Simulation summary

monoclinic ScY<sub>7</sub>Si<sub>8</sub> in #12, near configuration by r2SCAN -> minimum distance between the two scandium atoms 3.417 Å
monoclinic Nb<sub>10</sub>Ta<sub>5</sub>ScC<sub>8</sub> in #6, near configuration by r2SCAN -> minimum distance between the two scandium atoms 3.125 Å
ScTi7In2C4P2 in Cm, close pair by r2SCAN -> minimum distance between the two scandium atoms 3.078 Å